When B substituting for C in Si3CGe2 in P3m1 (under +2.25% of biaxial strain in the (0001) plane (on the ordered crystal's own axes), 1 in 4) is calculated with GFN1-xTB (tight binding), the D(E) averaged from about 0.4 eV below to about 0.4 eV above EF is 0.157 states/eV per atom. When Au3Ir2Pt in P4mm is calculated with LDA, the D(E) averaged from about 0.4 eV below to about 0.4 eV above EF is 0.671 states/eV per atom. When a neutral C monovacancy (V_C) in Si4GeC3 in P-43m (supercell size: 32 atoms) is calculated with r²SCAN, the D(E) averaged from about 0.4 eV below to about 0.4 eV above EF is 0.028 states/eV per atom. We ran GGA-PBE on a Pt dopant on a Ni site (Pt_Ni) in NiNbSi in F-43m (1-in-8 replacement) and found that its D(E) averaged from about 0.4 eV below to about 0.4 eV above EF is 0.697 states/eV per atom. We ran optB88-vdW on a Pd dopant on a Ru site (Pd_Ru) in CsCl-type RuZr (1-in-16 replacement) and found that its D(E) averaged from about 0.4 eV below to about 0.4 eV above EF is 0.442 states/eV per atom. We ran r²SCAN on 1T-palladium ditelluride and found that its D(E) averaged from about 0.4 eV below to about 0.4 eV above EF is 0.439 states/eV per atom. When In4SeS3 in Pm-3m is calculated with AM05, the D(E) averaged from about 0.4 eV below to about 0.4 eV above EF is 0.449 states/eV per atom. We ran WC on a W dopant on a Hf site (W_Hf) in rock-salt hafnium(IV) carbide (1-in-16 replacement) and found that its D(E) averaged from about 0.4 eV below to about 0.4 eV above EF is 0.192 states/eV per atom. When MoNbN2 in P-6m2 is calculated with GGA-PBEsol, the D(E) averaged from about 0.4 eV below to about 0.4 eV above EF is 0.410 states/eV per atom. When Cr2ThB6 in Immm is calculated with r²SCAN+rVV10, the D(E) averaged from about 0.4 eV below to about 0.4 eV above EF is 0.367 states/eV per atom. When indium monobismuthide (InBi) in P4/nmm (+0.5% biaxial strain in the (001) plane) is calculated with GGA-PBE, the D(E) averaged from about 0.4 eV below to about 0.4 eV above EF is 0.369 states/eV per atom. We ran GGA-PBEsol on a P dopant on a N site (P_N) (site 2 of 6) in Nb2ZrHf3N6 in P3m1 (1-in-18 replacement) and found that its D(E) averaged from about 0.4 eV below to about 0.4 eV above EF is 0.358 states/eV per atom.